First-principles data

At the r2SCAN meta-GGA level, TiNiAl5 [#123] shows a V/N of 15.2 A^3/atom.
According to r2SCAN+rVV10, Cs12Ag5BiCuV5Te24 [#1] has a G of 5 GPa and an elastic modulus (E) of 13 GPa.